Calculated properties

At the optB86b-vdW level, Cs2LiMnI6 (P-3m1) shows a DOS near EF (about ±0.2 eV) of 0.299 states/eV per atom, a degree of spin polarisation around EF of 99.92 % and a largest atomic spin magnetic moment of 3.858 μB.